[OFR2] Rh2CuInB in No. 123: D(E) averaged from about 0.2 eV below to about 0.2 eV above EF = 0.257 states/eV per atom
[LAK] CsCl-type iron monosilicide, (111) biaxial strain, ε = -1%: D(E) averaged from about 0.2 eV below to about 0.2 eV above EF = 0.144 states/eV per atom, strain energy per atom = 2.867 meV/atom, mean biaxial stress (tension positive) = -4.500 GPa
[DFT-LDA] MnIrTe in No. 216: D(E) averaged from about 0.2 eV below to about 0.2 eV above EF = 0.435 states/eV per atom, Fermi velocity averaged over the Fermi surface = 4.609 10⁵ m/s, spin polarisation near the Fermi level = 93.62 %, largest atomic spin magnetic moment = 3.533 μ_B
[WC] Mg3Y3CuSi2 in No. 189: D(E) averaged from about 0.2 eV below to about 0.2 eV above EF = 0.311 states/eV per atom
[r2SCAN meta-GGA] V2In in No. 139, (001)-plane biaxial strain: -3%, cell clamped out of plane: D(E) averaged from about 0.2 eV below to about 0.2 eV above EF = 0.591 states/eV per atom, Fermi velocity averaged over the Fermi surface = 4.020 10⁵ m/s, mean biaxial stress (tension positive) = -12.62 GPa
[HSE06 hybrid DFT] monoclinic NiTi, +2% strain along [100], no Poisson relaxation: D(E) averaged from about 0.2 eV below to about 0.2 eV above EF = 0.310 states/eV per atom, Fermi velocity averaged over the Fermi surface = 3.889 10⁵ m/s, strain energy per atom = 4.094 meV/atom, uniaxial stress (+ tensile, − compressive) = 4.631 GPa
[HISS] C49 titanium disilicide in No. 63, (100)-plane biaxial strain: +2%, cell clamped out of plane: D(E) averaged from about 0.2 eV below to about 0.2 eV above EF = 0.186 states/eV per atom, strain energy per atom = 12.08 meV/atom, mean biaxial stress (tension positive) = 6.730 GPa
[SCAN] Ga3Sb2 in No. 164: D(E) averaged from about 0.2 eV below to about 0.2 eV above EF = 0.366 states/eV per atom
[DFT (PBEsol)] CdLa3O in No. 221, +2% strain along [110], no Poisson relaxation (remark: doubtful): D(E) averaged from about 0.2 eV below to about 0.2 eV above EF = 0.680 states/eV per atom
[PBEsol+SOC] Dy2CN2O2 in P-3m1: D(E) averaged from about 0.2 eV below to about 0.2 eV above EF = 1.952 states/eV per atom, largest atomic spin magnetic moment = 4.746 μ_B, magnitude of the largest atomic orbital magnetic moment = 2.613 μ_B
[HSE12] WVRh6 in No. 187: D(E) averaged from about 0.2 eV below to about 0.2 eV above EF = 0.419 states/eV per atom
[AM05] ScZr2Al6 in No. 191, constrained to the ScZr2Ga6 lattice: D(E) averaged from about 0.2 eV below to about 0.2 eV above EF = 0.401 states/eV per atom
[vdW-DF2] Hf2ZrAlC4 in No. 47: D(E) averaged from about 0.2 eV below to about 0.2 eV above EF = 0.426 states/eV per atom
[r2SCAN+SOC] La2SnSe in P4/mmm: D(E) averaged from about 0.2 eV below to about 0.2 eV above EF = 0.219 states/eV per atom, Fermi velocity averaged over the Fermi surface = 4.675 10⁵ m/s
[DFT (PBEsol)] ScNiMg in No. 189: D(E) averaged from about 0.2 eV below to about 0.2 eV above EF = 0.889 states/eV per atom, GH = 16.03 GPa, modulus of elasticity (Hill average) = 45.21 GPa, elastic stiffness coefficient c11 = 98.47 GPa, elastic stiffness coefficient c12 = 82.01 GPa, elastic stiffness coefficient c13 = 74.26 GPa
[mBEEF] GePb4C in No. 8: D(E) averaged from about 0.2 eV below to about 0.2 eV above EF = 0.317 states/eV per atom
[DFT-LDA] MnCo2FeN in No. 123: D(E) averaged from about 0.2 eV below to about 0.2 eV above EF = 1.001 states/eV per atom, spin polarisation near the Fermi level = -2.92 %, largest atomic spin magnetic moment = 2.841 μ_B
[r2SCAN meta-GGA] MgScAuPt in No. 99, constrained to the MgScIrPt lattice: D(E) averaged from about 0.2 eV below to about 0.2 eV above EF = 0.387 states/eV per atom, Fermi velocity averaged over the Fermi surface = 7.863 10⁵ m/s, intraband plasma frequency ωp (isotropic average) = 6.908 eV, basal-plane Drude plasma energy ħω_p = 6.732 eV, free-carrier plasma energy in the c direction = 7.248 eV, ρ0λ averaged over transport directions = 9.011 10⁻¹⁶ Ω m²
[rev-vdW-DF2] TaS2 (tantalum(IV) sulfide) in No. 166, under +4.5% shear between [11-20] and [1-100]: D(E) averaged from about 0.2 eV below to about 0.2 eV above EF = 0.503 states/eV per atom, Fermi velocity averaged over the Fermi surface = 5.328 10⁵ m/s, strain energy per atom = 8.057 meV/atom, tangential stress = 2.982 GPa
[HSE06 hybrid DFT] LaIrGe in No. 187: D(E) averaged from about 0.2 eV below to about 0.2 eV above EF = 0.840 states/eV per atom, Fermi velocity averaged over the Fermi surface = 3.893 10⁵ m/s
[WC] TaTiMo2 in C2/m, on the lattice of TaWMo2: D(E) averaged from about 0.2 eV below to about 0.2 eV above EF = 1.196 states/eV per atom, Fermi velocity averaged over the Fermi surface = 4.344 10⁵ m/s
[DFT (PBEsol)] VTi3Si2Ge2 in No. 47: D(E) averaged from about 0.2 eV below to about 0.2 eV above EF = 0.666 states/eV per atom
[r2SCAN meta-GGA] ZrCu2Ga in No. 194: D(E) averaged from about 0.2 eV below to about 0.2 eV above EF = 0.421 states/eV per atom
[BEEF-vdW] Mo5RuAgAl in No. 25: D(E) averaged from about 0.2 eV below to about 0.2 eV above EF = 0.662 states/eV per atom
[DFT (PBEsol)] Mo3Cr in No. 71, (001) biaxial strain, ε = +1%: D(E) averaged from about 0.2 eV below to about 0.2 eV above EF = 0.701 states/eV per atom, Fermi velocity averaged over the Fermi surface = 5.898 10⁵ m/s, strain energy per atom = 3.792 meV/atom, mean biaxial stress (tension positive) = 4.154 GPa
[DFT (PBEsol)] PtPdGeSi in No. 31, constrained to the PtNiGeSi lattice: D(E) averaged from about 0.2 eV below to about 0.2 eV above EF = 0.219 states/eV per atom
[r2SCAN meta-GGA] Sn3Ge2 in Imm2, at 1 GPa: D(E) averaged from about 0.2 eV below to about 0.2 eV above EF = 0.059 states/eV per atom
[DFT-LDA] Mg3Si2 in No. 127: D(E) averaged from about 0.2 eV below to about 0.2 eV above EF = 0.273 states/eV per atom
[HSE06 hybrid DFT] NiSi2 (nickel disilicide) in No. 225, (110) biaxial strain, ε = -0.75%: D(E) averaged from about 0.2 eV below to about 0.2 eV above EF = 0.236 states/eV per atom, Fermi velocity averaged over the Fermi surface = 7.486 10⁵ m/s, strain energy per atom = 0.784 meV/atom, mean biaxial stress (tension positive) = -1.458 GPa
[DFT (PBEsol)] TaRuPtPd in No. 47: D(E) averaged from about 0.2 eV below to about 0.2 eV above EF = 0.645 states/eV per atom, Fermi velocity averaged over the Fermi surface = 3.537 10⁵ m/s, GH = 145.3 GPa, modulus of elasticity (Hill average) = 372.4 GPa, isotropic Poisson ratio (VRH) = 0.281, longitudinal wave speed cL in a polycrystal = 5.396 km s⁻¹
[r2SCAN-L] WP (tungsten monophosphide) in No. 109: D(E) averaged from about 0.2 eV below to about 0.2 eV above EF = 0.543 states/eV per atom, Fermi velocity averaged over the Fermi surface = 4.601 10⁵ m/s, energy relative to the Pnma phase = 9.65 meV/atom
[DFT-LDA] Zr2PdGe in No. 123: D(E) averaged from about 0.2 eV below to about 0.2 eV above EF = 0.847 states/eV per atom, Fermi velocity averaged over the Fermi surface = 3.504 10⁵ m/s